Compound & System & Functional & Shortest interfacial O–Mo bond, adsorbate O to surface Mo [Å] & Intramolecular C–H bond length of the adsorbed species [Å] & Intramolecular C–O bond length of the adsorbed species [Å] \\
\hline
CH3O adsorbed on Mo(110) precovered with 1.1 PhMe per nm² & 1.75 nm² cell & rev-vdW-DF2 & 2.14 & 1.10 & 1.44 \\